## BeIn2S4 in I-42m
r2SCAN results
m_e* (DOS): 0.23 m_0
effective conduction band density of states (300 K): 2.8e+18 per cm³
CB1–CB2 separation: 1.65 eV
effective hole mass: 2.0 m_0
m_dh*: 5.5 m_0
effective density of states in the valence band at room temperature: 3.2e+20 per cm³

## C11H10F2O2 in P-1
r²SCAN+rVV10 results
m_e* (DOS): 5.5 m_0
effective conduction band density of states (300 K): 3.2e+20 per cm³
CB1–CB2 separation: 0.00 eV
effective hole mass: 2.6 m_0
m_dh*: 5.2 m_0
effective density of states in the valence band at room temperature: 3e+20 per cm³

## AcZnIO6 in P312
r2SCAN results
m_e* (DOS): 0.55 m_0
effective conduction band density of states (300 K): 1e+19 per cm³
CB1–CB2 separation: 3.56 eV
effective hole mass: 5.4 m_0
m_dh*: 11 m_0
effective density of states in the valence band at room temperature: 9.4e+20 per cm³

## Li2SrPaCl8 in Cmmm
r²SCAN+rVV10 results
m_e* (DOS): 5.3 m_0
effective conduction band density of states (300 K): 3.1e+20 per cm³
splitting between the lowest CB and the next like-spin CB: 0.04 eV
separation between the spin-up and spin-down conduction band minima: 0.42 eV
m_dh*: 20 m_0
effective density of states in the valence band at room temperature: 2.3e+21 per cm³

## CsCdP in P4/nmm
r²SCAN+rVV10 results
m_e* (DOS): 0.37 m_0
effective conduction band density of states (300 K): 5.5e+18 per cm³
CB1–CB2 separation: 0.64 eV
effective hole mass: 0.56 m_0
m_dh*: 1.8 m_0
effective density of states in the valence band at room temperature: 5.8e+19 per cm³

## Cs2K2ZnSb2 in R-3m
r²SCAN+rVV10 results
m_e* (DOS): 0.28 m_0
effective conduction band density of states (300 K): 3.7e+18 per cm³
CB1–CB2 separation: 1.18 eV
effective hole mass: 1.7 m_0
m_dh*: 4.1 m_0
effective density of states in the valence band at room temperature: 2.1e+20 per cm³

## Gd2Te4SO14 in P-1
r2SCAN results
m_e* (DOS): 3.5 m_0
effective conduction band density of states (300 K): 1.6e+20 per cm³
splitting between the lowest CB and the next like-spin CB: 0.11 eV
separation between the spin-up and spin-down conduction band minima: 0.02 eV
effective hole mass: 6.1 m_0
m_dh*: 7.7 m_0

## K3Er2YS6 in C2/m
r²SCAN+rVV10 results
m_e* (DOS): 1.4 m_0
effective conduction band density of states (300 K): 4.1e+19 per cm³
CB1–CB2 separation: 0.49 eV
effective hole mass: 0.87 m_0
m_dh*: 1.7 m_0
effective density of states in the valence band at room temperature: 5.4e+19 per cm³

## AgCdInS3 in Cm
r²SCAN+rVV10 results
m_e* (DOS): 0.13 m_0
effective conduction band density of states (300 K): 1.2e+18 per cm³
CB1–CB2 separation: 2.44 eV
effective hole mass: 0.81 m_0
m_dh*: 2.5 m_0
effective density of states in the valence band at room temperature: 1e+20 per cm³

## CeBr3 in Cmcm
r²SCAN+rVV10 results
m_e* (DOS): 46 m_0
effective conduction band density of states (300 K): 7.7e+21 per cm³
splitting between the lowest CB and the next like-spin CB: 0.00 eV
m_dh*: 22 m_0
effective density of states in the valence band at room temperature: 2.6e+21 per cm³
splitting between the top valence band and the next same-spin band: 1.25 eV

## baddeleyite-type TiO2 in P21/c
r2SCAN results
m_e* (DOS): 6.1 m_0
effective conduction band density of states (300 K): 3.8e+20 per cm³
CB1–CB2 separation: 0.00 eV
effective hole mass: 1.6 m_0
m_dh*: 2.9 m_0
effective density of states in the valence band at room temperature: 1.2e+20 per cm³
lab value: TiO2 (anatase, I41/amd): hole mass 0.8 m_e

## LaCrPoO6 in P-31c
r2SCAN results
m_e* (DOS): 5.5 m_0
effective conduction band density of states (300 K): 3.2e+20 per cm³
splitting between the lowest CB and the next like-spin CB: 0.00 eV
effective hole mass: 4.8 m_0
m_dh*: 6.0 m_0
effective density of states in the valence band at room temperature: 3.7e+20 per cm³

## Co2GeO3 in P-1
r²SCAN+U results
m_e* (DOS): 3.6 m_0
effective conduction band density of states (300 K): 1.7e+20 per cm³
splitting between the lowest CB and the next like-spin CB: 0.13 eV
effective hole mass: 1.7 m_0
m_dh*: 2.3 m_0
effective density of states in the valence band at room temperature: 9e+19 per cm³

## Rb2LaBiTe4 in P2/m
r²SCAN+rVV10 results
m_e* (DOS): 0.52 m_0
effective conduction band density of states (300 K): 9.4e+18 per cm³
CB1–CB2 separation: 0.62 eV
effective hole mass: 0.88 m_0
m_dh*: 1.2 m_0
effective density of states in the valence band at room temperature: 3.3e+19 per cm³

## CuTaSe3 in Pnma
r2SCAN results
m_e* (DOS): 2.2 m_0
effective conduction band density of states (300 K): 8.2e+19 per cm³
CB1–CB2 separation: 0.00 eV
effective hole mass: 0.91 m_0
m_dh*: 1.5 m_0
effective density of states in the valence band at room temperature: 4.6e+19 per cm³

## HgCdO2 in R-3m
r2SCAN results
m_e* (DOS): 0.35 m_0
effective conduction band density of states (300 K): 5.1e+18 per cm³
CB1–CB2 separation: 4.09 eV
effective hole mass: 1.3 m_0
m_dh*: 6.2 m_0
effective density of states in the valence band at room temperature: 3.9e+20 per cm³

## Cd2PaPuO8 in Cmmm
r2SCAN results
m_e* (DOS): 15 m_0
effective conduction band density of states (300 K): 1.4e+21 per cm³
splitting between the lowest CB and the next like-spin CB: 0.00 eV
effective hole mass: 2.0 m_0
m_dh*: 5.5 m_0
effective density of states in the valence band at room temperature: 3.2e+20 per cm³

## Cs4CeY3S8 in R-3m
r²SCAN+rVV10 results
m_e* (DOS): 0.74 m_0
effective conduction band density of states (300 K): 1.6e+19 per cm³
splitting between the lowest CB and the next like-spin CB: 0.00 eV
separation between the spin-up and spin-down conduction band minima: 0.04 eV
m_dh*: 15 m_0
effective density of states in the valence band at room temperature: 1.5e+21 per cm³

## AgScS2 in P3m1
r2SCAN results
m_e* (DOS): 2.7 m_0
effective conduction band density of states (300 K): 1.1e+20 per cm³
CB1–CB2 separation: 1.26 eV
effective hole mass: 0.64 m_0
m_dh*: 1.3 m_0
effective density of states in the valence band at room temperature: 3.7e+19 per cm³

## TmMoO4Br in P-1
r2SCAN results
m_e* (DOS): 1.9 m_0
effective conduction band density of states (300 K): 6.5e+19 per cm³
CB1–CB2 separation: 0.11 eV
effective hole mass: 1.1 m_0
m_dh*: 5.8 m_0
effective density of states in the valence band at room temperature: 3.5e+20 per cm³

## Li3Sc2PuSe6 in C2/m
r2SCAN results
m_e* (DOS): 12 m_0
effective conduction band density of states (300 K): 1.1e+21 per cm³
splitting between the lowest CB and the next like-spin CB: 0.04 eV
m_dh*: 19 m_0
effective density of states in the valence band at room temperature: 2e+21 per cm³
splitting between the top valence band and the next same-spin band: 0.06 eV

## Na2LiUSe4 in Fmmm
r2SCAN results
m_e* (DOS): 7.1 m_0
effective conduction band density of states (300 K): 4.8e+20 per cm³
splitting between the lowest CB and the next like-spin CB: 0.01 eV
effective hole mass: 1.7 m_0
m_dh*: 2.3 m_0
effective density of states in the valence band at room temperature: 8.9e+19 per cm³

## YScIrO6 in P-31c
r2SCAN results
m_e* (DOS): 1.3 m_0
effective conduction band density of states (300 K): 3.7e+19 per cm³
splitting between the lowest CB and the next like-spin CB: 0.18 eV
effective hole mass: 3.8 m_0
m_dh*: 3.5 m_0
effective density of states in the valence band at room temperature: 1.7e+20 per cm³

## KHg(OCN)3 in Pnma
r2SCAN results
m_e* (DOS): 3.7 m_0
effective conduction band density of states (300 K): 1.8e+20 per cm³
CB1–CB2 separation: 0.00 eV
effective hole mass: 5.1 m_0
m_dh*: 9.8 m_0
effective density of states in the valence band at room temperature: 7.7e+20 per cm³